SrCuMnAs2 (I-4m2), (100) surface, 6.0 Å film by DFT (PBEsol) => mean nearest-neighbor separation 2.534 Å, vertical distance between the film's topmost and bottommost nuclei 4.343 Å, min. internuclear distance 2.317 Å
CoFeNbSi (F4̄3m, no. 216) by DFT (LDA) => calculated VBM–CBM gap 0.00 eV
SnO (Pmn21), sheet, 1 layer by revTPSS => ionization potential (IP) 5.49 eV [experiment: SnO (P4/nmm): ionisation energy 4.65 eV (film, p-type, measured in air, photoelectron spectroscopy in air)]
In (I4/mmm), (001) surface, 11.2 Å film by r²SCAN+D3(BJ) => work function Φ 4.10 eV [experiment: In (tetragonal, I4/mmm): work function 4.12 eV]
CrLi₂O₃ (C2/c, no. 15) by DFT (PBE) => largest local spin magnetic moment μ_spin 1.896 μB
BiSb₃Se₂Te₄ (Cm, no. 8), nanosheet, 1L by PBE+D3(BJ) => ionization potential (IP) 4.98 eV
rock-salt titanium mononitride, neutral titanium vacancy defect, in the titanium-rich limit, using a cell of 32 atoms by revPBE (remark: doubtful: it includes the strain energy of another functional's geometry) => formation energy 3.09 eV
HfZrO4 (Pc), (010) surface, 15.2 Å film by HSE06@PBE => calculated minimum direct band gap 5.234 eV
LaAu2 (P6/mmm) by DFT (r2SCAN) => lattice parameter along the a axis 4.759 Å, lattice parameter c 3.706 Å, density 12.17 g/cc, mean nearest-neighbor separation 2.936 Å, min. internuclear distance 2.747 Å
Bi₂Au, (111)-cut slab, ~8 Å thick by DFT (LDA) => calculated VBM–CBM gap 0.00 eV
CoAgCaAs₂ (100) surface (I4̄m2, no. 119), 4.1-Å-thick slab by SevenNet-l3i5 (machine-learned potential) => surface energy 0.51 J m-2
tetragonal strontium dicarbide (110) surface (I4/mmm, no. 139), 14.6-Å-thick slab by PET-MAD-S 1.6 (machine-learned potential) => surface energy 0.41 J m-2
Lu3GaO6 (R-3), neutral O vacancy (site 1 of 2), 40-atom cell, from the pure elements by DFT (r2SCAN) => formation energy 6.24 eV
In3Al2GaN6 (P31m) by PET-OMAD-S (machine-learned potential) => cell volume per atom 13.1 Å3/atom
nickel cobalt sulphide (I4₁/amd, no. 141), tin dopant on a cobalt site, 1 of 8 replaced by DFT (PBEsol) => mean density of states in a window of roughly ±0.4 eV centred on EF 0.583 states/eV per atom
In2CS (P3m1) by PET-MAD-S 1.6+D3(BJ) (machine-learned potential) => elastic constant C44 16.85 GPa, Poisson's ratio (Hill) 0.317, longitudinal wave speed cL in a polycrystal 4.633 km s⁻¹, transverse elastic wave velocity in the polycrystal 2.398 km s⁻¹, Debye temperature from elastic wave velocities 291.5 K